Simulation summary

Si(100)-(2×1), with one H on each dimer atom, reaction Si-H* + SiH2(NHtBu)2 → Si-NHtBu* + SiH3(NHtBu) (ligand's swap with surface hydrogen), 1.18 nm² cell / r²SCAN+rVV10 / vibrational zero-point contribution to the energy barrier from the adsorbed state 0.01 eV / ZPE contribution to the barrier height measured from the separated reactants 0.00 eV / ZPE contribution to the adsorption energy of the intact reactant 0.00 eV / zero-point energy correction to the reaction energy (separated reactants to separated products) -0.03 eV
a-Ta48N12O40, melt-quench model / DFT-PBEsol (remark: not fully relaxed; a learned potential made the glass) / separation of the closest pair of N atoms 2.57 Å / smallest distance between nitrogen and oxygen atoms 2.40 Å / smallest distance between nitrogen and tantalum atoms 1.92 Å / separation of the closest pair of O atoms 2.30 Å / smallest distance between oxygen and tantalum atoms 1.83 Å / separation of the closest pair of Ta atoms 2.61 Å
amorphous Ga-Zn oxide (Ga:Zn = 5:1), O atom (bonded to 1 Ga and 2 Zn; 3.42 Å from the defect) at interstitial H (charge -1; as a hydroxyl; nearest metals Ga at 2.5 Å, Ga at 2.8 Å, Ga at 2.8 Å, Ga at 2.8 Å and Zn at 3.2 Å) / DFT (r2SCAN) (remark: not checked against measurements; a learned potential made the glass; metals trap two of the electrons; without the cell's charged background, about 0.2 eV higher per unit of positive charge; with the core hole its sign may differ) / ΔE_B(O 1s, initial state) with respect to the pristine-film O average -0.24 eV / ΔE_B(O 1s, initial state) with respect to the same site in the defect-free cell -0.01 eV
reaction Si3H8* → SiH3SiH2SiH2* + H* on Ni-terminated δ-Ni2Si(100) (axes b < a < c) precovered with 2.9 CH2CHCH2 per nm², simulation cell of 1.05 nm² in the surface plane / harmonic transition-state theory on r²SCAN+rVV10//rev-vdW-DF2 (remark: the same calculation in rev-vdW-DF2 missed its lab check on clean surfaces' barriers; the layer rearranges into a higher form than its reference, and a lower one may exist) / decadic logarithm of the reactive sticking coefficient at 300 °C in the absence of blocking by the layer 0.0
cleavage of the Zr–O bond by H3PO4 in water for the Zr(OH)2F-OZr(OH)3 cluster model of ZrO2, explicit solvation by 3 further H2O, 1 mol dm⁻³ etchant, mechanism in which the metal first coordinates the new ligand / ωB97M-V/SMD//B3LYP-D4 (remark: this method missed its lab check; the change with temperature is unreliable; the metal has fewer neighbors than in many solids, so may react far more easily than its film; the metal may hold too few waters; ωB97M-V's barriers on metals are below measured ones; forms with a further bridge, which can be much lower, were left out) / overall free-energy barrier ΔG‡ (80 °C, largest climb from the reactants or any earlier minimum, even an off-pathway one) 50.0 kJ/mol / log10 of the Eyring rate constant per bond (s⁻¹) at 80 °C and 1 M etchant 5.5 / overall free-energy barrier ΔG‡ (160 °C, largest climb from the reactants or any earlier minimum, even an off-pathway one) 50.9 kJ/mol / log10 of the Eyring rate constant per bond (s⁻¹) at 160 °C and 1 M etchant 6.8
H diffusion along the Al(111)/Ti-terminated TiN(111) coincidence interface, near-coincidence 13:12 cell, rotated through 16.1°, TiN layer under -1.7% and -1.7% in-plane strain / DFT-PBEsol (remark: the same calculation in r2SCAN missed its lab check; an idealized interface) / activation energy for diffusion along [-101] (including any defect formation energy) 0.39 eV / activation energy for diffusion along [1-21] (including any defect formation energy) 0.39 eV / minimum activation energy over directions, referenced to bulk diffusion 0.22 eV / difference between grain-boundary and bulk activation energies plus segregation energy (lowest-barrier direction) -0.42 eV
zirconium substituting for molybdenum next to one hydrogen adatom in free-standing monolayer 2H-MoSe2 / hybrid DFT (HSE06) (remark: the same atoms are lower as another defect; such sites, shapes and spins missed their lab check) / net Bader charge of Zr in the 0 charge state 1.77 e / d(H–Se) to the nearest neighbour at q = 0 1.57 Å / net Bader charge of H in the 0 charge state -0.09 e / total spin magnetization for charge state -1 0.0 μB / d(Zr–H) to the nearest neighbour at q = -1 2.05 Å / net Bader charge of Zr in the -1 charge state 1.75 e
amorphous In-Ga-Zn oxide (In:Ga:Zn = 10:1:1), O atom (bonded to 2 In and 1 Zn; 3.56 Å from the defect) at an O vacancy (charge 0; the missing O was bonded to 3 In; nearest metals In at 2.1 Å, In at 2.2 Å, In at 2.8 Å, In at 3.6 Å and In at 3.6 Å) / LAK on r²SCAN geometries (remark: such values missed their lab check; a learned potential made the glass; it may ionize in a larger cell; includes a lasting rearrangement of the glass) / oxygen-17 quadrupolar coupling C_Q 4.29 MHz
BaTiO3–BaSnO3 perovskite superlattice with (111) orientation, layer thicknesses of 3 and 1 cation planes, stress-free C2 structure / DFT-PBEsol (remark: not checked against measurements) / calculated electronic band gap 2.38 eV
oxidative addition (OA) saddle point of the gas-phase reaction IrCl3 + CH3OH → IrH(CH3O)Cl3, triplet PES / ωB97X-D3(BJ) / length of the breaking O–H bond 1.48 Å / MBO(O–H) for the breaking bond 0.26 / distance between the Ir and O atoms of the bond being made 1.98 Å / Mayer bond order (MBO) of the Ir–O bond being formed 0.72 / distance between the Ir and H atoms of the bond being made 1.60 Å / Mayer bond order (MBO) of the Ir–H bond being formed 0.69
a-In-Ga-O (cation ratio In:Ga = 1:2), O atom (bonded to 3 In and 1 Ga; 3.03 Å from the defect) at an O vacancy (charge +2; the missing O was bonded to 2 In and 1 Ga; nearest metals Ga at 2.2 Å, In at 2.5 Å, Ga at 2.5 Å, In at 2.9 Å and In at 3.5 Å) / DFT (r2SCAN) (remark: not checked against measurements; a learned potential made the glass; without the cell's charged background, about 0.2 eV higher per unit of positive charge; with the core hole its sign may differ) / ΔE_B(O 1s, initial state) with respect to the pristine-film O average 0.23 eV / ΔE_B(O 1s, initial state) with respect to the same site in the defect-free cell -0.21 eV
amorphous TiSi2O6, one Kr atom, at one cell's lowest site, centred 2.73 Å from the nearest atom of the undisturbed glass, closest contact Kr to O 2.98 Å / r²SCAN on r²SCAN+rVV10 geometries (remark: not checked against measurements; a learned potential made the glass; bonds of the glass change; counted from a lower form of the glass) / energy of solution from the gas phase (negative if energetically favourable) 0.43 eV